Calculated properties

Zr4AlC2 [Cmcm, #63] | r²SCAN | electron phonon coupling lambda: 0.36 | three lowest branches share of lambda: 19 % | superconducting temperature: 0.16 K | superconducting temperature anisotropic: 0.17 K | superconducting temperature by McMillan's formula: 0.19 K | superconducting temperature by Allen and Dynes formula: 0.19 K
AsS2 [P2_1, #4] | r2SCAN+rVV10 | rms displacement at 298 K (As, a): 0.138 Å | rms displacement at 298 K (As, b): 0.116 Å | rms displacement at 298 K (As, c): 0.127 Å | rms displacement at 298 K (S, a): 0.140 Å | rms displacement at 298 K (S, b): 0.126 Å | rms displacement at 298 K (S, c): 0.126 Å
Al2SnO4F2 [Pnma, #62], T/K = 300 | r²SCAN | cubic forces at classical thermal displacements percent of harmonic: 13 | four phonon percent of heat carrying phonons scattering: 3 | tunnelling percent of conductivity: 6
Ba2Cu2CoO2S2 [I4/mmm, #139] | r²SCAN (remark: In frozen waves, with the same functional and other k-points, the mode nearest to the one at 293 cm⁻¹ lies at 311, so that frequency is doubtful) | highest mode slope: 9.4 cm-1/GPa | highest mode Gruneisen parameter: 1.66 | least Gruneisen parameter of modes from 50 cm-1: 0.69 | bulk modulus: 83 GPa